Simulation summary

## a free-standing (001) film of 6 cation layers cut from α-PbO2-type (Pbcn) TiO2, indexed on a 4.5 × 5.5 × 4.9 Å cell, bare
LDA on r2SCAN+rVV10 geometries results
remark: not checked against measurements; these methods wrongly put other TiO2 phases below rutile
relative energy with respect to the bulk rutile phase (P42/mnm): 345.9 meV per cation
E_rel of the parent bulk (ref. bulk rutile, P42/mnm): -28.2 meV per cation